compound, space group, functional, result
BiSc4N3, P63/mmc, r2SCAN, "plasma energy 4.42 eV; RMS Fermi velocity 5.75 ×10⁵ m/s; ρλ 16.3 ×10⁻¹⁶ Ω m²; ω_p,min 2.53 eV; ω_p,max 5.11 eV; ρλ along the most favorable axis 12.8 ×10⁻¹⁶ Ω m²"
hexagonal Na6MgS4, P6_3mc, r2SCAN, heat of formation -1.36 eV per atom
tetragonal Mg2PdGa8, P4/mmm, r2SCAN, mean atoms-in-molecules (AIM) basin volume for Mg 6.2 Å^3; mean atoms-in-molecules (AIM) basin volume for Pd 19.6 Å^3; mean atoms-in-molecules (AIM) basin volume for Ga 20.2 Å^3
trigonal Y2Cu2SnGe, P3m1, r2SCAN, shear modulus 57.1 GPa; Young modulus 141 GPa; Poisson's ratio ν 0.24; crystal density 6.81 g/cm³; bulk modulus B 87.5 GPa; universal anisotropy index A^U 0.35